DFT results

| compound | space group | case | theory | remark | result |
|---|---|---|---|---|---|
| Sc4As3 | P4/nmm | - | r2SCAN+rVV10 | the magnetic order is undecided | maximum local magnetic moment 0.34 μB; spontaneous magnetization 0.04 T; magnitude of the spin polarisation of the Fermi-level density of states 29 %; FM stabilisation energy against the most favourable competing order 0.0 meV per magnetic atom |
| CrIrPt2 | P4/mmm | - | r2SCAN | - | V/N 14.4 Å3/atom |
| Nb2VMn6 | Cm | (001) facet | r2SCAN | - | surface energy γ 2.31 J m-2 |
| Ti3Al2O | P4_132 | - | r2SCAN | - | magnetic moment 0.00 μB/atom |
| Mg3Fe12Ni8B6 | Fm-3m | - | r2SCAN | - | maximum local magnetic moment 2.70 μB; spontaneous magnetization 1.31 T; magnitude of the spin polarisation of the Fermi-level density of states 57 %; FM stabilisation energy against the most favourable competing order 71 meV per magnetic atom |
| W3O5 | Cmcm | - | r2SCAN | - | E_form -1.66 eV per atom |
| Ga3ZrO6 | C2/m | - | r2SCAN | - | density 4.90 g/cc; energy relative to competing phases 58 meV atom⁻¹; E_coh per atom 5.59 eV per atom |
| BSe | R-3m | - | r2SCAN+rVV10 | - | V/N 16.2 Å3/atom |
| BaIr2O5 | P-1 | - | r2SCAN | - | E_form -1.42 eV per atom |
| NaNiMn12Fe3W6O36 | P1 | - | r2SCAN+U | - | modulus of rigidity 43 GPa; elastic modulus 114 GPa |
| Ti2RuAl | Fm-3m | - | PBEsol | - | modulus of rigidity 32 GPa; elastic modulus 91 GPa |
| Bi2UO6 (bismuth uranate) | Immm | (110) facet | r2SCAN | perhaps lowered by a distortion | surface energy γ 0.44 J m-2 |